First-principles data

At the r2SCAN level, an O atom (bonded to 3 Ga and 1 Zn; 2.89 Å from the defect) at an O vacancy holding one H (charge +1; as H on metal; the missing O was bonded to 1 In, 2 Ga and 1 Zn; nearest metals Ga at 1.8 Å, In at 2.3 Å, Ga at 2.8 Å, Zn at 2.9 Å and Zn at 3.2 Å) in non-crystalline In–Ga–Zn oxide with [In]:[Ga]:[Zn] = 1:4:1 (remark: such values missed their lab check; a learned potential made the glass) shows a ¹⁷O quadrupole coupling C_Q (eQV_zz/h) of -3.59 MHz and an EFG asymmetry parameter η of 0.28.

At the r2SCAN level, an O atom (bonded to 1 In and 2 Ga at 1.88 to 2.16 Å) in amorphous In-Ga oxide (In:Ga = 1:1) (defect-free, quenched sample 5) (remark: such values missed their lab check; a learned potential made the glass) shows a ¹⁷O quadrupole coupling C_Q (eQV_zz/h) of 5.30 MHz and an EFG asymmetry parameter η of 0.11.

At the r2SCAN level, an O atom (bonded to 1 Ga and 3 Zn; 3.75 Å from the defect) at an O vacancy holding two H (charge +2; as one H on metal and a hydroxyl; the missing O was bonded to 2 Ga and 1 Zn; nearest metals Ga at 1.7 Å, Ga at 1.9 Å, Zn at 2.3 Å, Zn at 2.7 Å and Ga at 3.4 Å) in non-crystalline Ga-Zn oxide of metal composition Ga:Zn = 1:1 (remark: such values missed their lab check; a learned potential made the glass) shows a ¹⁷O quadrupole coupling C_Q (eQV_zz/h) of -2.92 MHz and an EFG asymmetry parameter η of 0.40.

At the HSE06 on r²SCAN geometries level, an O atom (bonded to 4 Zn; 3.22 Å from the defect) at interstitial H (charge -1; as a hydroxyl; nearest metals Zn at 2.4 Å, Zn at 2.5 Å, Zn at 2.7 Å, Zn at 2.8 Å and In at 2.8 Å) in non-crystalline In-Zn oxide of metal composition In:Zn = 1:5 (remark: such values missed their lab check; a learned potential made the glass; it may ionize in a larger cell; metals trap two of the electrons, and in HSE06 such forms are almost never as stable as charge +1; includes a lasting rearrangement of the glass) shows a ¹⁷O quadrupole coupling C_Q (eQV_zz/h) of 2.75 MHz.

According to HSE06 on r²SCAN geometries, an O atom (bonded to 2 In and 2 Zn at 1.91 to 2.22 Å) in non-crystalline In-Zn oxide of metal composition In:Zn = 5:1 (non-defective cell, melt-quench realization 6) (remark: such values missed their lab check; a learned potential made the glass) has a ¹⁷O quadrupole coupling C_Q (eQV_zz/h) of -2.34 MHz.

According to r2SCAN, an O atom (bonded to 1 In and 2 Ga; 3.66 Å from the defect) at interstitial H (charge +1; as a hydroxyl; nearest metals Ga at 2.3 Å, Ga at 2.6 Å, Ga at 2.8 Å, Ga at 2.8 Å and Ga at 2.8 Å) in amorphous In-Ga oxide (In:Ga = 1:5) (remark: such values missed their lab check; a learned potential made the glass) has a ¹⁷O quadrupole coupling C_Q (eQV_zz/h) of 5.50 MHz and an EFG asymmetry parameter η of 0.30.

According to LAK on r²SCAN geometries, an O atom (bonded to 2 In and 1 Ga; 3.36 Å from the defect) at an O vacancy holding two H (charge 0; as two H on metals; the missing O was bonded to 2 In, 1 Ga and 1 Zn; nearest metals Zn at 1.7 Å, Ga at 2.0 Å, In at 2.8 Å, In at 2.8 Å and In at 3.2 Å) in non-crystalline In–Ga–Zn oxide with [In]:[Ga]:[Zn] = 3:2:1 (remark: such values missed their lab check; a learned potential made the glass; includes a lasting rearrangement of the glass) has a ¹⁷O quadrupole coupling C_Q (eQV_zz/h) of 4.11 MHz.

According to LAK on r²SCAN geometries, an O atom (bonded to 1 In and 3 Zn; 3.42 Å from the defect) at an O vacancy (charge 0; the missing O was bonded to 2 In and 2 Zn; nearest metals Zn at 2.1 Å, Zn at 2.2 Å, In at 2.3 Å, In at 2.6 Å and Zn at 3.3 Å) in non-crystalline In-Zn oxide of metal composition In:Zn = 1:2 (remark: such values missed their lab check; a learned potential made the glass) has a ¹⁷O quadrupole coupling C_Q (eQV_zz/h) of 1.45 MHz.

According to HSE06 on r²SCAN geometries, an O atom (bonded to 2 In, 1 Ga and 1 Zn at 1.84 to 2.33 Å) in non-crystalline In–Ga–Zn oxide with [In]:[Ga]:[Zn] = 5:1:6 (non-defective cell, melt-quench realization 5) (remark: such values missed their lab check; a learned potential made the glass) has a ¹⁷O quadrupole coupling C_Q (eQV_zz/h) of 3.99 MHz.

At the r2SCAN level, an O atom (bonded to 2 In and 2 Zn; 2.76 Å from the defect) at an O vacancy holding two H (charge +2; as one H on metal and a hydroxyl; the missing O was bonded to 2 In and 2 Zn; nearest metals Zn at 2.2 Å, In at 2.2 Å, Zn at 2.3 Å, In at 2.6 Å and In at 2.9 Å) in non-crystalline In-Zn oxide of metal composition In:Zn = 2:1 (remark: such values missed their lab check; a learned potential made the glass; includes a lasting rearrangement of the glass) shows a ¹⁷O quadrupole coupling C_Q (eQV_zz/h) of -3.02 MHz and an EFG asymmetry parameter η of 0.10.

At the HSE06 on r²SCAN geometries level, an O atom (bonded to 1 Ga and 3 Zn at 1.83 to 2.14 Å) in non-crystalline Ga-Zn oxide of metal composition Ga:Zn = 1:5 (non-defective cell, melt-quench realization 3) (remark: such values missed their lab check; a learned potential made the glass) shows a ¹⁷O quadrupole coupling C_Q (eQV_zz/h) of -2.73 MHz.

According to LAK on r²SCAN geometries, an O atom (bonded to 1 In, 1 Ga and 2 Zn; 3.21 Å from the defect) at interstitial H (charge +1; as a hydroxyl; nearest metals Zn at 2.4 Å, Zn at 2.5 Å, In at 2.5 Å, Ga at 2.7 Å and In at 2.7 Å) in non-crystalline In–Ga–Zn oxide with [In]:[Ga]:[Zn] = 2:1:3 (remark: such values missed their lab check; a learned potential made the glass; includes a lasting rearrangement of the glass) has a ¹⁷O quadrupole coupling C_Q (eQV_zz/h) of 1.67 MHz.

At the r2SCAN level, an O atom (bonded to 3 In; 2.93 Å from the defect) at an O vacancy holding one H (charge -1; as H on metal; the missing O was bonded to 2 In and 1 Ga; nearest metals In at 1.6 Å, In at 2.1 Å, Ga at 2.4 Å, Zn at 3.6 Å and In at 3.9 Å) in amorphous In-Ga-Zn oxide (In:Ga:Zn = 10:1:1) (remark: such values missed their lab check; a learned potential made the glass; it may ionize in a larger cell; metals trap two of the electrons, and in HSE06 such forms are almost never as stable as charge +1) shows a ¹⁷O quadrupole coupling C_Q (eQV_zz/h) of 5.73 MHz and an EFG asymmetry parameter η of 0.16.

At the LAK on r²SCAN geometries level, an O atom (bonded to 3 In and 1 Ga; 2.34 Å from the defect) at an O vacancy (charge 0; the missing O was bonded to 2 In and 1 Ga; nearest metals Ga at 1.5 Å, In at 2.4 Å, In at 2.5 Å, Zn at 2.9 Å and Ga at 2.9 Å) in non-crystalline In–Ga–Zn oxide with [In]:[Ga]:[Zn] = 2:3:1 (remark: such values missed their lab check; a learned potential made the glass) shows a ¹⁷O quadrupole coupling C_Q (eQV_zz/h) of -3.32 MHz.

According to r2SCAN, an O atom (bonded to 1 In and 2 Ga; 3.28 Å from the defect) at an O vacancy holding one H (charge -1; as H on metal; the missing O was bonded to 1 In and 2 Ga; nearest metals Ga at 1.7 Å, Ga at 1.9 Å, In at 2.2 Å, In at 3.2 Å and Ga at 3.5 Å) in amorphous In-Ga oxide (In:Ga = 1:2) (remark: such values missed their lab check; a learned potential made the glass; the structure isn't a minimum in HSE06; metals trap two of the electrons, and in HSE06 such forms are almost never as stable as charge +1; the sign means little, as η is near 1) has a ¹⁷O quadrupole coupling C_Q (eQV_zz/h) of 3.99 MHz and an EFG asymmetry parameter η of 0.94.

At the HSE06 on r²SCAN geometries level, an O atom (bonded to 1 In and 3 Zn; 2.52 Å from the defect) at interstitial H (charge -1; as H on metal; nearest metals Zn at 1.6 Å, Zn at 1.7 Å, In at 3.0 Å, Zn at 3.0 Å and In at 3.1 Å) in non-crystalline In-Zn oxide of metal composition In:Zn = 1:3 (remark: such values missed their lab check; a learned potential made the glass; the structure isn't a minimum in HSE06; usually not the lowest form at this charge) shows a ¹⁷O quadrupole coupling C_Q (eQV_zz/h) of -0.58 MHz.